First-principles data

According to r2SCAN+rVV10, an m-Hf₀.₅Zr₀.₅O₂ (-111) slab in vacuum (P21/c, 2 cation layers) (Hf and Zr in alternate planes, in-plane lattice relaxed, with areas as cut, bare) (remark: not checked against measurements; the k-mesh can miss a band edge) has an electron affinity (E_vac − bulk EC), higher-E_vac face of 2.96 eV and an electron affinity from the bulk CBM at the surface with the lower vacuum level of 2.84 eV. According to r2SCAN+rVV10, a substrate-free HfO₂ film with a thickness of 8 cation layers, cut parallel to the (011) plane of the polar Pca21 crystal (polar axis c, with 3 NH3 taken up on each face per 37 Å² cell) (remark: not checked against measurements; some molecules are loosely bound and turn easily; sensitive to the arrangement of H; the k-mesh can miss a band edge) has an electron affinity from the bulk CBM at the positive polar surface of -0.32 eV and a bulk-referenced electron affinity (negative polarization face) of 0.86 eV. At the r2SCAN+rVV10 level, a free-standing (110) film of 8 cation layers cut from tetragonal (P42/nmc) ZrO2 (indexed on a 3.6 × 3.6 × 5.2 Å cell, in-plane lattice relaxed, with areas as cut, bare) (remark: not checked against measurements; the k-mesh can miss a band edge) shows an electron affinity from the bulk CBM, averaged over both surfaces of 3.60 eV.